Computed values

| Compound | Symmetry | Functional | Metalens zone efficiency at 633 nm [%] |
|---|---|---|---|
| monoclinic Zn₃Be₂Te₅ | C2, no. 5 | Meep, on r2SCAN with the gap of HSE06 | 80 |
| TiWMo2O8 | Cmc21 | Meep, on r2SCAN with the gap of HSE06 | 84 |
| rhombohedral AgBiTi₂O₆ | R3, no. 146 | Meep, on r2SCAN with the gap of HSE06 | 57 |
| monoclinic Bi₂HgO₄ | C2/m, no. 12 | Meep, on r2SCAN+rVV10 with the gap of HSE06 | 58 |
| PbTi2SnO6 | R3m | Meep, on r2SCAN with the gap of HSE06 | 66 |
| triclinic YBi₇Au₄O₁₈ | P1, no. 1 | Meep, on r2SCAN with the gap of HSE06 | 62 |
| r-boron monosulfide | - | Meep, on r2SCAN+rVV10 with the gap of HSE06 | 56 |
| rhombohedral B₆As (boron subarsenide) | R-3m, no. 166 | Meep, on r2SCAN+rVV10 with the gap of HSE06 | 74 |
| tetragonal MgCdS₂ | P-4m2, no. 115 | Meep, on r2SCAN with the gap of HSE06 | 37 |